{"formula": "rhombohedral Bi2Te3", "case": "under uniaxial strain of -3.6% in the [1-100] direction, other dimensions fixed", "xc": "HSE06+D3", "calculated E_gap [eV]": 0.75, "expt.": "unstrained Bi2Te3 (tetradymite-type, R-3m): band gap = 0.13 eV (300 K)"}
{"formula": "tetragonal CuAl3P2Se2", "sg": "P-4m2", "case": "biaxial ε_∥ = +1%, (001) plane", "xc": "DFT-r2SCAN", "remark": "without LO-TO splitting", "highest Γ-point phonon frequency [cm⁻¹]": 446}
{"formula": "monoclinic MgBePN3", "sg": "Cm", "xc": "DFT-r2SCAN", "average volume per atom [A^3/atom]": 9.4}
{"formula": "monoclinic InBr2", "sg": "C2/m", "xc": "HSE06+D3", "calculated minimum direct band gap [eV]": 3.223}
{"formula": "cubic LiScC", "sg": "F-43m", "case": "-1% [111] uniaxial strain", "xc": "DFT-HSE06", "calculated minimum direct band gap [eV]": 1.698}
{"formula": "tetragonal Sr4GeS5", "sg": "I4", "xc": "HSE12s", "calculated E_gap [eV]": 3.13}
{"formula": "tetragonal LaPtZnAl2", "sg": "I4mm", "case": "fixed SrPtZnAl2 cell", "xc": "vdW-DF-C09", "density of states within about 0.2 eV of the Fermi energy [states/eV per atom]": 0.587}
{"formula": "Ta2Ru2CN3", "sg": "Pmm2", "xc": "DFT-PBEsol", "density of states within about 0.2 eV of the Fermi energy [states/eV per atom]": 0.480, "polycrystalline shear modulus in the Voigt-Reuss-Hill approximation [GPa]": 171.5, "isotropic Young's modulus in the Voigt–Reuss–Hill (VRH) scheme [GPa]": 440.2, "ν_H": 0.283, "longitudinal acoustic velocity (polycrystalline average) [km s⁻¹]": 6.690, "transverse elastic wave velocity in the polycrystal [km s⁻¹]": 3.679}
{"formula": "monoclinic MoW3O12", "sg": "Pm", "case": "+1.6% biaxial strain in (001), no Poisson relaxation", "xc": "DFT-PBEsol", "strain energy [meV per atom]": 8.394, "mean biaxial stress (tension positive) [GPa]": 5.759}
{"formula": "tetragonal Ag2CdVTe4", "sg": "I-42m", "case": "-1.5% [001] uniaxial strain", "xc": "DFT-r2SCAN", "average volume per atom [A^3/atom]": 31.8}
{"formula": "monoclinic Mo3W5", "sg": "C2", "xc": "DFT-r2SCAN", "mean bond length between the Mo site and its 8 nearest neighbours [Å]": 2.738}
{"formula": "orthorhombic Sc2NiAs", "sg": "Amm2", "case": "biaxial ε_∥ = -2%, (001) plane", "xc": "r2SCAN+rVV10", "density of states within about 0.2 eV of the Fermi energy [states/eV per atom]": 0.530, "average v_F [10⁵ m/s]": 3.098}
{"formula": "Hg4Zn4Se5S3", "sg": "P1", "xc": "DFT (LDA)", "average volume per atom [A^3/atom]": 23.5}
{"formula": "Zn2GeSiN4", "sg": "I-4", "xc": "DFT-r2SCAN", "CBM effective mass [m_0]": 0.26}
{"formula": "YNi4Si", "sg": "Cmmm", "xc": "DFT (LDA)", "average volume per atom [A^3/atom]": 12.7}
{"formula": "hexagonal ScHfC2", "sg": "P6_3/mmc", "xc": "MACE-MPA-0 (machine-learned potential)", "lowest zone-center optical phonon frequency (negative if imaginary) [cm⁻¹]": 76.53}